r2SCAN meta-GGA predicts that MgCdSeTe (R3m, No. 160) (under biaxial strain of +1% in the (10-10) plane) has a calculated smallest direct gap of 1.405 eV. r2SCAN meta-GGA predicts that thallium manganese fluoride (Pm-3m, No. 221) has an electron band mass of 0.48 m_e. SCAN gives RbFeO6I (P312, No. 149) (under 20 GPa pressure) a magnetic moment per atom of 0.22 μB/atom. PBE0 gives K2PdS2 (Cmc2_1, No. 36) a calculated smallest direct gap of 3.449 eV. vdW-DF-cx gives Sc8AsP3Te4 (R-3m, No. 166) a density of states N(E) averaged over approximately EF ± 0.4 eV of 0.445 states/eV per atom. r2SCAN meta-GGA gives Sn3Bi2Se6 (P-31m, No. 162) an enthalpy of formation of -0.35 eV atom⁻¹. MACE-MPA-0 (machine-learned potential) gives Ir9Pt (P-6m2, No. 187) a lowest zone-center optical phonon frequency (negative if imaginary) of 27.54 cm^-1. PET-OMat-S (machine-learned potential) gives Sr2CaB2Se6 (C2/m) (remark: without LO-TO splitting) an ω_max(Γ) of 732 cm^-1.